Calculated properties

Crystal	Symmetry	System	Functional	Lattice strain perpendicular to the (11-20) planes [%]
In3Ga3P2As4	P3m1	+1.6% biaxial strain in the (11-20) plane	r2SCAN	-0.909